At the r2SCAN+SOC level, a (001) slab of La3GeS2 (Immm, #71) (thickness t = 6.3 Å) shows a calculated E_g of 0.0 eV.

At the LDA level, Ta substituting for Zr in Sc2ZrAl6 (P6/mmm, #191) (1 out of 6) (remark: doubtful: it includes the strain energy of another functional's geometry) shows an energy of substitution of 1.4 eV.

At the HISS level, Hf2ZrNi (P4/mmm, #123) shows a density of states within about 0.4 eV of the Fermi energy of 0.771 states/eV per atom.

At the GGA-PBEsol level, IrPtPd2Ge4 (Pm, #6) shows a density of states within about 0.4 eV of the Fermi energy of 0.287 states/eV per atom, an isotropic shear modulus μ (Hill approximation) of 65.84 GPa, a Hill Young's modulus E_H of 174.5 GPa, a Γ-point frequency of the computational cell's topmost phonon branch of 260.3 cm-1, a mixing energy relative to IrPdGe2 and PtPdGe2 in the Pmn21 structure of -1.622 meV per atom and a VRH Poisson's ratio of 0.325.